We ran PET-OMat-S (machine-learned potential) on Ti3TaNb2Mn3Ru3 in Cmm2, #35 and found that its aggregate shear-wave velocity VS is 3.179 km/s and its elastic Debye temperature θD is 432.7 K.
We ran PET-MAD-S 1.6 (machine-learned potential) on Cu2HgGeTe2SSe in Cm, #8 and found that its aggregate shear-wave velocity VS is 1.815 km/s and its elastic Debye temperature θD is 207.1 K.
We ran MACE-MPA-0 (machine-learned potential) on TaNb2Ru6Pt3 in C2/m, #12 and found that its aggregate shear-wave velocity VS is 3.211 km/s and its elastic Debye temperature θD is 430.1 K.
When ordered KCaI0.5Br2.5 in P1, #1 is calculated with DFT-PBEsol, the aggregate shear-wave velocity VS is 1.290 km/s and the elastic Debye temperature θD is 130.2 K.
When Cs5RbAu2Br4 in C2 is calculated with DFT-PBEsol, the aggregate shear-wave velocity VS is 1.102 km/s and the elastic Debye temperature θD is 102.9 K.
When V3Cu in Cmmm, #65 is calculated with DFT-PBEsol, the aggregate shear-wave velocity VS is 2.835 km/s and the elastic Debye temperature θD is 409.2 K.
When CuHg2AlSeS3 in Cm is calculated with DFT-PBEsol, the aggregate shear-wave velocity VS is 1.866 km/s and the elastic Debye temperature θD is 222.4 K.
When Sr6S5Te in C2/m is calculated with DFT-PBEsol, the aggregate shear-wave velocity VS is 2.799 km/s and the elastic Debye temperature θD is 303.7 K.